{"formula": "Ca+Ge co-substituted GaN in the zinc blende structure (cation site fractions: Ca 12.5%, Ge 12.5%)", "case": "stress-free, one quasi-random Ga36Ca6Ge6N48 cell", "xc": "HSE06 on r2SCAN+rVV10 geometries", "remark": "not checked against measurements", "VBM relative to wurtzite, aligned at the anions [eV]": -0.15, "CBO with respect to the wurtzite phase (anion-aligned, positive if higher than in wurtzite) [eV]": 0.00}
{"formula": "HCOOH* → HCOO* + H* on Ru(10-15) precovered with 0.6 cymene nm⁻²", "case": "1.69 nm² cell, cymene: p-cymene", "xc": "harmonic transition-state theory on rev-vdW-DF2", "remark": "this method missed its lab check on clean surfaces' barriers; the search may have missed a lower arrangement of the layer", "base-10 logarithm of the per-site reverse rate constant in s⁻¹ at 300 °C and unit coverages": -1.9}
{"formula": "IrO2/o-Hf0.5Zr0.5O2/IrO2 stack in short circuit ((001)-oriented Pca2_1 film, O-terminated (100) electrodes)", "case": "8 cation planes thick, ordered alloy, rutile IrO2 strained to fit the film, abrupt single-domain model, polarization counted from cubic fluorite, with 1 O removed for each outermost cation at its top interface, polarized away from the top interface", "xc": "PBEsol on r2SCAN+rVV10 geometries", "remark": "not checked against measurements; an electrode reconstructed; the reference film became distorted at an interface; includes any change in the interface's reconstruction", "energy relative to the stoichiometric interface (O2 reference at 0 K, uncorrected) [eV per O removed]": 3.00}
{"formula": "F⁻ + NbF4·THF channel in gas-phase DEA to the adduct NbF5·THF", "case": "thf: tetrahydrofuran", "xc": "PBE0-D3(BJ)//ωB97X-D3(BJ)", "remark": "not checked against measurements", "thermochemical threshold at 0 K [eV]": 2.07}
{"formula": "amorphous In-Ga-O with In:Ga = 2:1", "case": "O atom (bonded to 2 In and 1 Ga; 3.46 Å from the defect) at an O vacancy with one H 2.8 Å away (charge -1; as H on metal; the missing O was bonded to 2 In and 2 Ga; the metals nearest to the vacant site are In at 1.8 Å, Ga at 1.9 Å, In at 2.2 Å, Ga at 2.5 Å and Ga at 3.6 Å)", "xc": "HSE06 on r2SCAN geometries", "remark": "such values missed their lab check; a learned potential made the glass; metals trap two of the electrons, and in HSE06 such forms are almost never as stable as charge +1; includes a lasting rearrangement of the glass", "¹⁷O QCC (C_Q) [MHz]": 5.99}
{"formula": "GeS2 (amorphous)", "case": "reaction Ge-S + HCl → Ge-Cl + H-S of one molecule with one Ge-S bond, at one 2.22 Å bond picked as typical, with the attacked Ge bonded to 4 S, and the leaving S to 2 Ge at an angle of 106° to the bond, with the molecule beside it, before it reacts", "xc": "r2SCAN+rVV10", "remark": "a learned potential made the glass", "internuclear distance r between the attacked germanium and the leaving sulfur [angstrom]": 2.21, "internuclear distance r between the attacked germanium and the chlorine of the attacking molecule [angstrom]": 3.73, "distance d(Cl–H) between the molecule's Cl and the H being transferred [angstrom]": 1.32, "separation between the departing sulfur and the hydrogen being transferred [angstrom]": 3.33}
{"formula": "ordered In0.5Al0.5P", "sg": "P-4m2, #115", "case": "Ta_Al", "xc": "HSE", "remark": "a charge may not be stable", "lowest stable charge state q [e]": -1}
{"formula": "reaction AlI* → Al* + I* on Al-terminated Al3Ta(110) precovered with 17.2 Al per nm²", "case": "1.4 nm² cell", "xc": "harmonic transition-state theory on rev-vdW-DF2", "remark": "this method missed its lab check on clean surfaces' barriers; the surface itself rearranges", "log10 of the rate constant of the forward reaction in s⁻¹ at 200 °C": 8.6, "log10 of the rate constant of the forward reaction in s⁻¹ at 300 °C": 9.3, "log10 of the rate constant of the forward reaction in s⁻¹ at 400 °C": 9.8, "base-10 logarithm of the per-site reverse rate constant in s⁻¹ at 300 °C and unit coverages": 10.0, "log10 of the reactive sticking probability at 300 °C": 0.0}
{"formula": "amorphous indium gallium zinc oxide with an atomic ratio of In:Ga:Zn = 1:2:1", "case": "O atom (neighbours Ga at 1.87 Å (which has 4 O), Zn at 1.92 Å (4 O), Zn at 1.97 Å (4 O), Zn at 2.06 Å (4 O)), defect-free, quenched sample 7, 1 eV broadening, energy scale calibrated to ZnO's measured peak", "xc": "LAK with a full core hole on r2SCAN geometries", "remark": "not checked against measurements; a learned potential made the glass", "oxygen K-shell absorption cross-section σ at the spectrum's only peak [Mb]": 1.27}
{"formula": "gaseous W(CO)2(NH3)", "case": "name: amminedicarbonyltungsten", "xc": "binary-encounter-Bethe (BEB) theory on G0W0 levels//ωB97X-D3(BJ)", "remark": "not checked against measurements", "peak total electron-impact ionisation cross-section [Å²]": 18.2, "electron kinetic energy at the ionisation cross-section peak (E_peak) [eV]": 70}
{"formula": "the reaction Ti(CH3)Cl3* → TiCl3* + CH3* on Al-terminated Al3Ti(110) precovered with 3.6 CH3CH(CH2)CH3 per nm²", "case": "1.4 nm² cell", "xc": "harmonic transition-state theory on r2SCAN+rVV10//rev-vdW-DF2", "remark": "the same calculation in rev-vdW-DF2 missed its lab check on clean surfaces' barriers; the barrier may be too high, as the path starts above the reactants' lowest state; the layer rearranges into a higher form than its reference, and a lower one may exist; a lower path may have been missed; DFT didn't follow the whole path; may be too fast, as any rise to the separated fragments isn't counted", "log10 of the rate constant of the forward reaction in s⁻¹ at 200 °C": -0.1, "log10 of the rate constant of the forward reaction in s⁻¹ at 300 °C": 1.9, "log10 of the rate constant of the forward reaction in s⁻¹ at 400 °C": 3.2, "log10(reaction probability per collision from the gas) at 300 °C, site blocking by the layer ignored": -10.0}
{"formula": "(111) face of silicon with every top atom singly terminated by hydrogen and a subsequent HCl loading of 5.2 nm⁻²", "case": "recoil ejection of SiHCl2 from the surface, kick along the outward normal to the group SiHCl2 as a whole, which has 1 Si-Si bond to the surface and whose Si lies 2.82 Å below the highest atom, 1.15 nm² cell at 0 K, one trajectory after a recoil of 4.954 eV", "xc": "r2SCAN molecular dynamics", "potential energy change at 18.39 fs [eV]": 0.63, "potential energy change at 35.99 fs [eV]": 1.21, "potential energy change at 57.99 fs [eV]": 1.91, "potential energy change at 86.59 fs [eV]": 3.13, "potential energy change at 126.19 fs [eV]": 4.07, "potential energy change at 220.79 fs [eV]": 3.21}